Calculated properties

When Au$_{3}$Cu$_{2}$Pt$_{2}$ (space group P$\bar{1}$) is calculated with r2SCAN (remark: metallic, and in good metals electrons carry most of the heat), the B/G ratio is 5.30, the speed of longitudinal sound waves is 3.63 km/s, the shear sound velocity is 1.41 km/s, the average sound velocity is 1.60 km/s, the Debye characteristic temperature is 191 K and the lower limit of lattice thermal conductivity is 0.58 W m-1 K-1. When C14H8Cl2O2 (space group P2/c) is calculated with r2SCAN+rVV10, the B/G ratio is 2.33, the speed of longitudinal sound waves is 3.55 km/s, the shear sound velocity is 1.85 km/s, the average sound velocity is 2.07 km/s, the Debye characteristic temperature is 280 K and the lower limit of lattice thermal conductivity is 0.83 W m-1 K-1. When MnAg$_{2}$F$_{8}$ (space group C2/m) is calculated with r2SCAN+U, the B/G ratio is 3.30, the speed of longitudinal sound waves is 3.72 km/s, the shear sound velocity is 1.73 km/s, the average sound velocity is 1.94 km/s, the Debye characteristic temperature is 245 K and the lower limit of lattice thermal conductivity is 0.72 W m-1 K-1. We ran r2SCAN+rVV10 on Sr2Ni3 (space group P-3m1) (remark: metallic, and in good metals electrons carry most of the heat) and found that its B/G ratio is 2.31, its speed of longitudinal sound waves is 3.74 km/s, its shear sound velocity is 1.96 km/s, its average sound velocity is 2.19 km/s, its Debye characteristic temperature is 224 K and its lower limit of lattice thermal conductivity is 0.50 W m-1 K-1.